orthorhombic-I ZrO2 (space group Pbca), O vacancy, site 8c at 0.13 0.71 0.37, in the growth that favours it most | r2SCAN with HSE06 band edges (remark: further charges may be stable) | formation energy with Fermi level in mid gap: -1.22 eV
zircon-type ScAsO₄, scandium-site zirconium, under the most favorable growth conditions for the defect | r2SCAN with HSE06 band edges (remark: further charges may be stable) | formation energy with Fermi level in mid gap: -0.28 eV
InAlN2 (space group Pmc21), Sn on In's site, in equilibrium with the phases into which the crystal would decompose | r2SCAN with HSE06 band edges | formation energy with Fermi level in mid gap: -0.37 eV
CaGa₂O₄ (space group Pna2₁), oxygen interstitial, under the most favorable growth conditions for the defect | r2SCAN with HSE06 band edges | formation energy with Fermi level in mid gap: 2.11 eV